DFT results

We ran r2SCAN on an In atom (bonded to 5 O; 3.85 Å from the defect) at an O vacancy holding two H (charge +2; as one H on metal and a hydroxyl; the missing O was bonded to 2 In and 2 Zn; nearest metals Zn at 1.9 Å, Zn at 2.0 Å, In at 2.3 Å, In at 2.7 Å and Ga at 3.5 Å) in low-density a-InGaZnO₄ model with ρ = 5.24 g·cm⁻³ (remark: such values missed their lab check, which had only other elements; a learned potential made the glass; the sign means little, as η is near 1) and found that its ¹¹⁵In quadrupolar coupling constant C_Q is 242 MHz and its EFG asymmetry parameter η is 0.91.

When the reaction O-H* + Ru(C6H6)(chd) → O-Ru(C6H6)(chd·H)* (Ru(C6H6)(chd) = (benzene)(1,3-cyclohexadiene)ruthenium) at a full inhibitor layer of bis(dimethylamino)dimethylsilane (bound by SiMe2(NMe2)2 + H* → SiC4H12N* + C2H7N; 2.1 per nm²), less one molecule per cell, on amorphous SiO2 with 4.1 OH per nm² (1.45 nm² cell) is calculated with rev-vdW-DF2//r2SCAN+rVV10 (remark: not checked against measurements; from a constrained structure, not a true saddle; one patch of a glass that a learned potential made; the reference layer relaxed to a lower form; the slab has a lower form), the transition-state energy referenced to the reactants at infinite separation is 1.27 eV, the transition-state energy relative to the adsorbed state is 1.99 eV and the transition-state energy difference between the inhibited and uninhibited surfaces (inhibited − uninhibited, each at its best site) is 1.50 eV.